First-principles data

Ti at the Σ11 (332)[1-10] symmetric tilt grain boundary in fcc Al, substituting for Al, 2.67 solute atoms per nm² by r2SCAN meta-GGA → nearest-neighbour Ti–Al spacing (minimum) 2.73 Å, shortest Ti–Ti interatomic distance 2.82 Å, extra boundary-normal displacement of the grains compared with the clean boundary (positive = expansion) -0.04 Å